CsTlZnSiTe₄ (#43) by HSE -> theoretical smallest direct band-gap energy Eg,dir 2.43 eV, theoretical band gap in the presence of spin-orbit coupling 1.83 eV, density ρ 4.91 g cm⁻³, energy relative to competing phases 30 meV per atom
AcAl₂N₃ (#36) by HSE -> theoretical smallest direct band-gap energy Eg,dir 3.39 eV, theoretical band gap in the presence of spin-orbit coupling 3.28 eV